Calculated properties

compound	symmetry	system	method	adsorption energy of whole H2S in r2SCAN [eV]
YNi5B2	Immm	(103) surface	DFT (r2SCAN)	-1.00
PrPdHg5	P4/mmm	(112) surface	DFT (r2SCAN)	-0.61